DFT results

When the point defect N_S in wurtz-stannite Ag2CdSiS4 (site 2a at 0 0.39 0.87) is calculated with DD-RSH-CAM, the (+/0) defect level above the top of the valence band is 0.43 eV, the (+/0) defect level below the bottom of the conduction band is 2.31 eV, the (0/-) defect level above the top of the valence band is 0.92 eV and the (0/-) defect level below the bottom of the conduction band is 1.82 eV.